[SevenNet-0+D3(BJ) (machine-learned potential)] trigonal ScIn6GaN8 (P3m1): G_VRH = 47.35 GPa, Hill-averaged Young's modulus = 126.7 GPa, C11 = 199.0 GPa, C12 = 104.4 GPa, C13 = 89.48 GPa, C33 = 210.6 GPa